According to r2SCAN, the (211) surface plane of Ta6Cu8Be15 (space group Fm-3m) has a specific surface energy of 2.88 J m⁻².

At the r2SCAN level, the (010) surface plane of Cr4AlB6 MAB phase shows a specific surface energy of 2.54 J m⁻².

At the r2SCAN level, the (312) surface of Ni2B (space group I4/mcm) (no spin) shows a specific surface energy of 2.53 J m⁻².

At the r2SCAN level, the (311) surface of Hf3Al3C (space group Fd-3m) shows a specific surface energy of 1.98 J m⁻².

At the r2SCAN level, the (0001) surface plane of K2TeO3 (potassium tellurite) (space group P-3) (remark: may be polar) shows a specific surface energy of 0.56 J m⁻².

According to r2SCAN, the (111) surface of Bi2Ir2O7 (space group Fd-3m) has a specific surface energy of 1.16 J m⁻².

According to r2SCAN, the (011) surface plane of Ca3UO6 (tricalcium uranate) (space group P21/c) has a specific surface energy of 1.09 J m⁻².

According to r2SCAN, the (10-12) surface of Mn5Ge3 (space group P63/mcm) has a specific surface energy of 1.15 J m⁻².